Mn2FeZn in #123 was studied in r2SCAN meta-GGA (remark: doubtful: it relaxed to a cell whose proportions differ from the given one's by over 8%), where its polycrystalline longitudinal elastic wave velocity v_l equals 5.620 km/s, its transverse sound velocity v_t of the polycrystalline aggregate equals 3.278 km/s and its Debye temperature Θ_D from the average sound velocity equals 453.2 K.
Y2Zr2Ir4AlGa in #21 was studied in r2SCAN meta-GGA, where its average bond length from Ga to its 8 closest atoms equals 2.780 Å.
Pb7Se6Te in #160 was studied in MACE-MPA-0 (machine-learned potential), where its heat of formation equals -0.39 eV/atom.
Within SG4, SrMgAgSi2 in #119 is found to have a heat of formation of -0.39 eV/atom.
BeCd3Se4 in #121 was studied in N12 (remark: doubtful), where its average ε_∞ equals 7.172 and its static refractive index n(0) averaged over directions equals 2.678.
K2Na2Cd4Bi3As in I4mm was studied in r2SCAN meta-GGA, where its atomic volume equals 30.4 Å3/atom.
Within r2SCAN meta-GGA, BiTeO in #139 is found to have an atomic volume of 23.8 Å3/atom.
SrCdO2 in #166 was studied in r2SCAN meta-GGA, where its crystallographic density D_x equals 6.486 g/cm^3, its ⟨d_NN⟩ equals 2.436 Å, its cell length a equals 3.520 Å, its c equals 16.61 Å and its average distance from the Cd site to its 6 nearest neighbors equals 2.413 Å.
Within r2SCAN meta-GGA, Cu2Sc2STe3 in #5 (+1% biaxial strain in the (100) plane) is found to have a total energy per atom referenced to zero strain of 1.326 meV/atom and a mean biaxial stress (tension positive) of 0.894 GPa.
Within r2SCAN meta-GGA, Ga2Al3N5 in R3m is found to have a cell length a of 3.127 Å, a c of 38.31 Å, a crystallographic density D_x of 4.458 g/cm^3, a ⟨d_NN⟩ of 1.899 Å, a shortest N nearest-neighbour distance of 1.882 Å and a maximum distance from N to its first-shell neighbors of 1.961 Å.
Within r²SCAN+SOC, CsZnTlF4 in I4mm (+2% uniaxial strain along [001]) is found to have an atomic volume of 18.5 Å3/atom.
Within DFT (PBEsol), cooperite (PtS) is found to have a C44 of 28.41 GPa, a ν (Hill average) of 0.395, a polycrystalline longitudinal elastic wave velocity v_l of 4.345 km/s, a transverse sound velocity v_t of the polycrystalline aggregate of 1.812 km/s and a Debye temperature Θ_D from the average sound velocity of 231.5 K.
Within r2SCAN meta-GGA, W5Mo4 in #139 (-3% biaxial strain in the (100) plane, other dimensions held) (remark: without LO-TO splitting) is found to have a highest Γ-point phonon frequency of 283 cm-1.
Within HSE06 hybrid DFT, K5H4Cl in #71 (on the lattice of Rb5H4Cl) is found to have a calculated band gap E_g of 4.36 eV.
Nb4NiRu in #10 was studied in HSE06 hybrid DFT, where its atomic volume equals 16.1 Å3/atom.
Within HSEsol, CaYCu2Ge2 in #164 is found to have a lowest q = 0 optical phonon frequency ν_opt (minus sign if imaginary) of 44.59 cm-1.